Formula & Symmetry & Theory & Remark & top zone-centre optical mode [cm^-1] \\
\hline
ordered Cd0.25Zn0.75S0.75Te0.25 & P3m1 & r²SCAN & without LO-TO splitting & 336 \\